LDA predicts that KRbNa₂ZrS₃Se (Cm) (remark: doubtful: the cell and its end members may not have kept one structure) has an E_mix (ref. Rb₂Na₂ZrS₃Se and K₂Na₂ZrS₃Se, both P1) of -0.200 meV/atom.